Calculated properties

(111) face of bare iridium, ordered monolayer of the phosphonic acid C8H19O3P (R-PO(OH)2 → RPO3* + H2, R = octyl), 5.24 molecules per nm², 1 per cell
functional: rev-vdW-DF2
number of gauche bonds in the tails: 0 per cell
mean number of bonds to the surface: 3 per molecule
mean bond length from the molecule's O to the surface's Ir: 2.06 Å